{"formula": "Ba2AgZn6Al", "sg": "C2/m, no. 12", "xc": "r2SCAN", "interband ε2 (0.5 eV)": 80, "interband ε2 (0.75 eV)": 55, "interband ε2 (1 eV)": 46, "interband ε2 (1.25 eV)": 36, "interband ε2 (1.5 eV)": 31, "interband ε2 (2 eV)": 16}
{"formula": "La3AuN", "sg": "Ima2, no. 46", "xc": "r2SCAN+rVV10", "interband ε2 (0.5 eV)": 42, "interband ε2 (0.75 eV)": 33, "interband ε2 (1 eV)": 28, "interband ε2 (1.25 eV)": 21, "interband ε2 (1.5 eV)": 17, "interband ε2 (2 eV)": 15}
{"formula": "SrPd", "sg": "Pnma, no. 62", "xc": "r2SCAN", "interband ε2 (3 eV)": 7.6, "interband ε2 (5 eV)": 4.0}
{"formula": "Sr2Zn3Ga5", "sg": "Ibam, no. 72", "xc": "r2SCAN", "interband ε2 (3 eV)": 16, "interband ε2 (5 eV)": 5.3}
{"formula": "AlTi3N2", "sg": "P63/mmc, no. 194", "xc": "r2SCAN", "interband ε2 (3 eV)": 10, "interband ε2 (5 eV)": 9.7}
{"formula": "MnPdGe", "sg": "P-62m, no. 189", "xc": "r2SCAN", "interband ε2 (0.5 eV)": 38, "interband ε2 (0.75 eV)": 28, "interband ε2 (1 eV)": 29, "interband ε2 (1.25 eV)": 25, "interband ε2 (1.5 eV)": 21, "interband ε2 (2 eV)": 17}
{"formula": "Zr2Ir3In2", "sg": "R-3m, no. 166", "xc": "r2SCAN", "interband ε2 (3 eV)": 14, "interband ε2 (5 eV)": 14}
{"formula": "Hf6C2N3", "sg": "P-31m, no. 162", "xc": "r2SCAN", "interband ε2 (0.5 eV)": 13, "interband ε2 (0.75 eV)": 7.6, "interband ε2 (1 eV)": 16, "interband ε2 (1.25 eV)": 19, "interband ε2 (1.5 eV)": 21, "interband ε2 (2 eV)": 15}
{"formula": "ordered ZrPdAgIn0.5Al0.5", "sg": "P-4m2, no. 115", "xc": "r2SCAN", "interband ε2 (0.5 eV)": 22, "interband ε2 (0.75 eV)": 26, "interband ε2 (1 eV)": 32, "interband ε2 (1.25 eV)": 27, "interband ε2 (1.5 eV)": 22, "interband ε2 (2 eV)": 12}
{"formula": "Ag5S2F2", "sg": "C2/m, no. 12", "xc": "r2SCAN", "interband ε2 (3 eV)": 4.3, "interband ε2 (5 eV)": 4.9}
{"formula": "ZrPtAu", "sg": "Cmcm", "xc": "r2SCAN", "interband ε2 (0.5 eV)": 2.7, "interband ε2 (0.75 eV)": 1.7, "interband ε2 (1 eV)": 4.3, "interband ε2 (1.25 eV)": 8.5, "interband ε2 (1.5 eV)": 14, "interband ε2 (2 eV)": 12}
{"formula": "LaCuGe3", "sg": "Cmmm, no. 65", "xc": "r2SCAN", "interband ε2 (0.5 eV)": 96, "interband ε2 (0.75 eV)": 51, "interband ε2 (1 eV)": 30, "interband ε2 (1.25 eV)": 27, "interband ε2 (1.5 eV)": 25, "interband ε2 (2 eV)": 16}